DFT results

According to DFT (r2SCAN), the 193Ir Mössbauer effect in Mg-Ir-Pt compound Mg$_{8}$IrPt$_{2}$ (space group No. 12) has a Mössbauer quadrupole splitting of iridium of -1.41 mm/s, an electric field gradient (EFG) V$_{zz}$ at iridium nuclei of -9.12 ×10²¹ V/m² and an EFG asymmetry parameter η at the Ir site of 0.11.
At the DFT (r2SCAN) level, the 193Ir Mössbauer effect in Y$_{2}$Co$_{3}$IrP$_{4}$ (yttrium cobalt iridium phosphide) (space group No. 115) shows a Mössbauer quadrupole splitting of iridium of -1.78 mm/s, an electric field gradient (EFG) V$_{zz}$ at iridium nuclei of -11.5 ×10²¹ V/m² and an EFG asymmetry parameter η at the Ir site of 0.07.
According to DFT (r2SCAN), the 197Au Mössbauer effect in Pd-Cu-Au compound Pd$_{2}$Cu$_{3}$Au (space group No. 123) has a Mössbauer quadrupole splitting of gold of -0.87 mm/s, an electric field gradient (EFG) V$_{zz}$ at gold nuclei of -8.23 ×10²¹ V/m² and an EFG asymmetry parameter η at the Au site of 0.00.
According to DFT (r2SCAN), the 197Au Mössbauer spectrum of Ba8RhAgAu2 (space group P2/m) has a Mössbauer quadrupole splitting of gold of 0.68 mm/s, an electric field gradient (EFG) V$_{zz}$ at gold nuclei of 6.32 ×10²¹ V/m² and an EFG asymmetry parameter η at the Au site of 0.31.
According to r²SCAN+rVV10, the 193Ir Mössbauer effect in Tb$_{7}$IrBr$_{12}$ (terbium iridium bromide) (space group No. 148) has a Mössbauer quadrupole splitting of iridium of -0.11 mm/s, an electric field gradient (EFG) V$_{zz}$ at iridium nuclei of -0.74 ×10²¹ V/m² and an EFG asymmetry parameter η at the Ir site of 0.00.
According to DFT (r2SCAN), the 193Ir Mössbauer effect in Mg-Rh-Ir-Ga compound Mg$_{3}$RhIr$_{2}$Ga$_{3}$ (space group No. 189) has a Mössbauer quadrupole splitting of iridium of -0.48 mm/s, an electric field gradient (EFG) V$_{zz}$ at iridium nuclei of -3.10 ×10²¹ V/m² and an EFG asymmetry parameter η at the Ir site of 0.00.
At the DFT (r2SCAN) level, the 193Ir Mössbauer effect in Zr-Ir-Ga compound Zr$_{2}$IrGa$_{3}$ (space group No. 8) shows a Mössbauer quadrupole splitting of iridium of 2.41 mm/s, an electric field gradient (EFG) V$_{zz}$ at iridium nuclei of 13.7 ×10²¹ V/m² and an EFG asymmetry parameter η at the Ir site of 0.96.
According to DFT (r2SCAN), the 197Au Mössbauer effect in Sr-Pd-Au compound Sr$_{4}$Pd$_{3}$Au (space group No. 25) has a Mössbauer quadrupole splitting of gold of 2.28 mm/s, an electric field gradient (EFG) V$_{zz}$ at gold nuclei of 21.2 ×10²¹ V/m² and an EFG asymmetry parameter η at the Au site of 0.26.
At the DFT (r2SCAN) level, the 197Au Mössbauer spectrum of SrAuZn2Ga (space group Imm2) shows a Mössbauer quadrupole splitting of gold of 1.13 mm/s, an electric field gradient (EFG) V$_{zz}$ at gold nuclei of 9.38 ×10²¹ V/m² and an EFG asymmetry parameter η at the Au site of 0.93.
According to DFT (r2SCAN), the 197Au Mössbauer effect in Sr-Mg-Au compound Sr$_{2}$Mg$_{2}$Au (space group No. 15) has a Mössbauer quadrupole splitting of gold of -0.76 mm/s, an electric field gradient (EFG) V$_{zz}$ at gold nuclei of -6.82 ×10²¹ V/m² and an EFG asymmetry parameter η at the Au site of 0.57.
According to DFT (r2SCAN), the 197Au Mössbauer spectrum of La3Mg3PdAu2 (space group P-62m) has a Mössbauer quadrupole splitting of gold of 3.23 mm/s, an electric field gradient (EFG) V$_{zz}$ at gold nuclei of 30.4 ×10²¹ V/m² and an EFG asymmetry parameter η at the Au site of 0.00.
At the DFT (r2SCAN) level, the 197Au Mössbauer effect in Ba$_{8}$PdAu$_{2}$N (barium palladium gold nitride) (space group No. 65) shows a Mössbauer quadrupole splitting of gold of 0.59 mm/s, an electric field gradient (EFG) V$_{zz}$ at gold nuclei of 5.40 ×10²¹ V/m² and an EFG asymmetry parameter η at the Au site of 0.48.
At the DFT (r2SCAN) level, the 193Ir Mössbauer effect in ScIrGe (scandium iridium germanide) (space group No. 129) shows a Mössbauer quadrupole splitting of iridium of -0.27 mm/s, an electric field gradient (EFG) V$_{zz}$ at iridium nuclei of -1.75 ×10²¹ V/m² and an EFG asymmetry parameter η at the Ir site of 0.00.
At the DFT (r2SCAN) level, the 193Ir Mössbauer effect in Sr-Nb-Ir compound SrNbIr (space group No. 129) shows a Mössbauer quadrupole splitting of iridium of -2.11 mm/s, an electric field gradient (EFG) V$_{zz}$ at iridium nuclei of -13.7 ×10²¹ V/m² and an EFG asymmetry parameter η at the Ir site of 0.00.
According to DFT (r2SCAN), the 197Au Mössbauer effect in La-Pd-Au compound LaPd$_{2}$Au (space group No. 51) has a Mössbauer quadrupole splitting of gold of -1.52 mm/s, an electric field gradient (EFG) V$_{zz}$ at gold nuclei of -14.3 ×10²¹ V/m² and an EFG asymmetry parameter η at the Au site of 0.05.
According to DFT (r2SCAN), the 197Au Mössbauer spectrum of Sr5Au2In (space group I4/mcm) has a Mössbauer quadrupole splitting of gold of -1.54 mm/s, an electric field gradient (EFG) V$_{zz}$ at gold nuclei of -13.5 ×10²¹ V/m² and an EFG asymmetry parameter η at the Au site of 0.70.
According to r²SCAN+rVV10, the 197Au Mössbauer effect in CaLaAuTe$_{3}$ (calcium lanthanum gold telluride) (space group No. 63) has a Mössbauer quadrupole splitting of gold of 0.90 mm/s, an electric field gradient (EFG) V$_{zz}$ at gold nuclei of 7.36 ×10²¹ V/m² and an EFG asymmetry parameter η at the Au site of 0.98.
According to r²SCAN+rVV10, the 197Au Mössbauer effect in CsAuSiS$_{3}$ (space group No. 12) has a Mössbauer quadrupole splitting of gold of -6.15 mm/s, an electric field gradient (EFG) V$_{zz}$ at gold nuclei of -57.9 ×10²¹ V/m² and an EFG asymmetry parameter η at the Au site of 0.01.
At the DFT (r2SCAN) level, the 193Ir Mössbauer effect in Fe-Ni-Ir compound Fe$_{2}$Ni$_{3}$Ir$_{2}$ (space group No. 12) shows a Mössbauer quadrupole splitting of iridium of -0.65 mm/s, an electric field gradient (EFG) V$_{zz}$ at iridium nuclei of -4.19 ×10²¹ V/m² and an EFG asymmetry parameter η at the Ir site of 0.06.
According to DFT (r2SCAN), the 197Au Mössbauer effect in La-Au-In compound La$_{5}$Au$_{2}$In (space group No. 140) has a Mössbauer quadrupole splitting of gold of 1.09 mm/s, an electric field gradient (EFG) V$_{zz}$ at gold nuclei of 8.94 ×10²¹ V/m² and an EFG asymmetry parameter η at the Au site of 0.99.
According to DFT (r2SCAN), the 197Au Mössbauer spectrum of CaAuGa4 (space group Cmcm) has a Mössbauer quadrupole splitting of gold of 0.49 mm/s, an electric field gradient (EFG) V$_{zz}$ at gold nuclei of 4.62 ×10²¹ V/m² and an EFG asymmetry parameter η at the Au site of 0.09.
According to DFT (r2SCAN), the 197Au Mössbauer spectrum of Ag5AuTe3 (space group C2/c) has a Mössbauer quadrupole splitting of gold of -0.73 mm/s, an electric field gradient (EFG) V$_{zz}$ at gold nuclei of -6.83 ×10²¹ V/m² and an EFG asymmetry parameter η at the Au site of 0.18.
According to DFT (r2SCAN), the 197Au Mössbauer spectrum of Y3Mg3AuAl2 (space group P-62m) has a Mössbauer quadrupole splitting of gold of 0.26 mm/s, an electric field gradient (EFG) V$_{zz}$ at gold nuclei of 2.42 ×10²¹ V/m² and an EFG asymmetry parameter η at the Au site of 0.00.
According to r²SCAN+rVV10, the 193Ir Mössbauer spectrum of Ba4BrI2Ir (space group #10) has a Mössbauer quadrupole splitting of iridium of 4.91 mm/s, an electric field gradient (EFG) V$_{zz}$ at iridium nuclei of 31.0 ×10²¹ V/m² and an EFG asymmetry parameter η at the Ir site of 0.40.